r2SCAN+rVV10, with independent particles gives Ni$_3$Be$_2$Si [P$\bar{3}$m1] (gap: HSE06, wavelength: 207, period: 100, width: 30, height: 150) a 207 nm refractive index (RI) of the film of 1.82 and a film extinction coefficient at 207 nm of 1.84.